First-principles data

Within r²SCAN on HSE06 geometries, Cd incorporated on the Si sublattice (CdSi) in zinc-blende Si0.5Ge0.5 (F-43m) (an ordered alloy, charge 0, spin 1, about C3v symmetry, nucleus: Si with 4 Ge at 2.40 Å, 5.96 Å from the atom with the most spin, mean of 6 alike) (remark: the ground state is unsure; probably depends on the cell's size; the isotropic part lacks core polarization) is found to have an isotropic ²⁹Si hyperfine coupling a of -3.91 MHz and an axial ²⁹Si hyperfine coupling b (A∥ = a + 2b) of -1.26 MHz.
Fe substituting for In near the a-HfO2/a-In3GaZn2O8 interface (0.7 Å into the amorphous In3GaZn2O8 from interface 2, at a site bonded to 6 O, Fermi level at the VBM of amorphous In3GaZn2O8, against bcc Fe and tetragonal In) was studied in r²SCAN (remark: one site in one model; includes a wider rearrangement of the stack; not converged with the cell's size; not checked against measurements), where its formation energy (charge +2) equals 0.07 eV.
the elementary step SiI3OCH(CH3)2* → CH3CH(CH3)O* + SiI3* on Ti5Si3(0001) with mixed Si/Ti termination was studied in rev-vdW-DF2 (remark: this method missed its lab check; the program warned about an electronic state; it probably has a faster way to split; further bonds break past the saddle), where its energy of the transition state relative to the gas-phase reactant equals -2.80 eV.
Within r²SCAN, an O atom (bonded to 1 Ga and 2 Zn; 3.78 Å from the defect) at interstitial H (charge +1; as a hydroxyl; nearest metals Zn at 2.2 Å, Zn at 2.5 Å, Ga at 2.7 Å, Zn at 2.7 Å and Ga at 2.8 Å) in amorphous Ga-Zn oxide (Ga:Zn = 1:1) (remark: not checked against measurements; a learned potential made the glass; includes a lasting rearrangement of the glass; without the cell's charged background, about 0.2 eV higher per unit of positive charge; with the core hole its sign may differ) is found to have an initial-state O 1s binding-energy shift (relative to its element's mean in the defect-free film) of -0.29 eV and an initial-state O 1s binding-energy shift (relative to the same atom without the defect) of 0.01 eV.
Within transition-state theory with Eckart tunneling on r²SCAN-D4//ωB97X-D3(BJ), the gas-phase ligand-exchange reaction Nb(C2H5)F4 + Zn(C2H5)2 → Nb(C2H5)2F3 + Zn(C2H5)F (remark: not checked against measurements; overstated, as the saddle lies below the reactants) is found to have a log10 of the rate constant in cm³ molecule⁻¹ s⁻¹ (100 °C, high-pressure limit) of -17.0, a log10 of the rate constant in cm³ molecule⁻¹ s⁻¹ (200 °C, high-pressure limit) of -15.5, a log10 of the rate constant in cm³ molecule⁻¹ s⁻¹ (300 °C, high-pressure limit) of -15.0 and a log10 of the rate constant in cm³ molecule⁻¹ s⁻¹ (400 °C, high-pressure limit) of -15.0.
Interstitial S at the dislocation whose line lies at 60° to its 1/2⟨110⟩ Burgers vector in Al (Fm-3m) (b = 1/2⟨110⟩, ξ ∥ ⟨110⟩, (111) glide plane, defect repeated periodically every 8.5 Å along the line) was studied in PBEsol (remark: the same calculation in r2SCAN missed its lab check), where its binding energy to the dislocation (positive if they attract) equals 1.84 eV.
Within HSE06 on r²SCAN geometries, an added Mo atom in a-GeSe (average of the lowest-energy sites of the cells) (remark: not checked against measurements; a learned potential made the glass; charge or spin leaves the guest in some cells; an electronic state is unsure; inside a band) is found to have a transition level above valence band (+6/+5) of -0.44 eV.
MoCp(CO)2(NO) adsorbed on Mo(321) precovered with 6.6 CO per nm² (lateral cell area: 1.67 nm²) was studied in rev-vdW-DF2 (remark: this method missed its lab check on clean surfaces; it may split as it lands), where its change in adsorption energy from the clean surface (positive if weaker) equals 1.32 eV.
Within r²SCAN with half a core hole, an O atom (neighbours Zn at 2.05 Å (which has 5 O), Ga at 2.09 Å (5 O), In at 2.23 Å (6 O), In at 2.26 Å (6 O)) in amorphous In-Ga-Zn oxide (In:Ga:Zn = 3:2:1) (defect-free, quenched sample 1, 1 eV broadening, energy scale calibrated to ZnO's measured peak) (remark: not checked against measurements; a learned potential made the glass) is found to have a peak cross-section of the O K-edge absorption (1st of 2 peaks) of 1.22 Mb and a peak cross-section of the O K-edge absorption (2nd of 2 peaks) of 0.95 Mb.
a single Ag adatom at a square-microfacet (A-type) step on the Ru(0001) surface was studied in PBEsol (remark: the same calculation in r2SCAN+rVV10 missed its lab check on barriers), where its hopping barrier on the upper terrace equals 0.080 eV, its hopping barrier along the step's foot equals 0.325 eV, its barrier for descending the step by a hop, from its upper edge equals 0.406 eV and its Ehrlich-Schwoebel barrier by a hop (descent saddle less terrace saddle) equals 0.348 eV.
Within ωB97M-V//ωB97X-D3(BJ), the gas-phase reaction Rh[MeC(NMe)2](CO)2 + F → Rh(CH3NC(CH2)NCH3)(CO)2 + HF (Me-amd: N,N'-dimethylacetamidinate) (remark: this method missed its lab check on transition metals' reaction enthalpies) is found to have a reaction enthalpy at 298 K of -156.1 kJ/mol, a Gibbs energy of reaction at 100 °C and 1 bar of -161.4 kJ/mol, a Gibbs energy of reaction at 200 °C and 1 bar of -163.4 kJ/mol, a Gibbs energy of reaction at 300 °C and 1 bar of -165.6 kJ/mol and a Gibbs energy of reaction at 400 °C and 1 bar of -167.9 kJ/mol.
Ge-Si bond breaking by H2O, with assistance from NH3, in the water-solvated GeH(SiH3)(OH)-SiH3 cluster model of SiGe (3 added explicit waters, c(etchant) = 1 mol/L, along the associative path) was studied in ωB97M-V/SMD//B3LYP-D4 (remark: this method missed its lab check), where its electronic energy of the product complex relative to the separated reactants equals -45.8 kJ/mol.
Within PBEsol ΔSCF on r²SCAN+rVV10 geometries, an N atom (bonded to 2 C and Hf) of intact adsorbed HfCp(NMe2)3 on OH-terminated amorphous HfO2 (6.7 OH nm⁻²) (adsorbed at an areal density of 0.84/nm²) (remark: not checked against measurements; one small patch, and a learned potential made the glass; at best metastable, as a reacted form is lower; a bond of the surface opens) is found to have a core-level N 1s binding-energy shift (relative to N bonded to 2 C and Hf in gaseous HfCp(NMe2)3, a mean over 3 such atoms) of -0.72 eV.
An O atom (bonded to 2 In and 1 Ga; 2.92 Å from the defect) at an O vacancy holding one H (charge -1; as H on metal; the missing O was bonded to 3 Ga; nearest metals Ga at 1.6 Å, In at 2.2 Å, Ga at 2.3 Å, Ga at 2.9 Å and Ga at 3.4 Å) in amorphous In-Ga-O with In:Ga = 1:2 was studied in LAK on r²SCAN geometries (remark: such values missed their lab check; a learned potential made the glass; metals trap two of the electrons, and in HSE06 such forms are almost never as stable as charge +1), where its quadrupole coupling C_Q of ¹⁷O equals -3.73 MHz.
A B–Ti defect pair (BMg–TiMg) in MgO (global-minimum configuration found for each charge state) was studied in r²SCAN (remark: not checked against measurements), where its lowest principal value of the elastic dipole (positive if it expands the crystal) (charge +3, Fermi level at the valence band top) equals 3.9 eV, its middle principal value of the elastic dipole (positive if it expands the crystal) (charge +3, Fermi level at the valence band top) equals 6.2 eV and its highest principal value of the elastic dipole (positive if it expands the crystal) (charge +3, Fermi level at the valence band top) equals 12.0 eV.
Within rev-vdW-DF2, an ordered monolayer of the phosphonic acid C12H11O3P (R-PO(OH)2 → RPO3H* + H*, R = biphenyl-4-yl, H* on a surface anion) on bare AlN(10-10) (2.59 molecules per nm², 2 per cell) (remark: this kind of calculation missed its lab check; protons moved, so the layer isn't quite the equation's product) is found to have a monolayer thickness (from the uncoated surface's top atom to the molecules', not counting H) of 7.9 Å.